compound & symmetry & functional & density of states within about 0.4 eV of the Fermi level [states/eV per atom] & energy of mixing from NbPtPd4 and NbPtAg4 in the Cmmm structure [meV/atom] \\
\hline
Nb2Pt2Ag5Pd3 & Cm, #8 & HSE06 & 0.468 & -35.73 \\